Simulation summary

Formula	Symmetry	Method	Volume [Å³/atom]
Ba$_{3}$ScPt$_{2}$Zn$_{2}$O$_{3}$	P4/nmm, no. 129	r2SCAN meta-GGA	20.7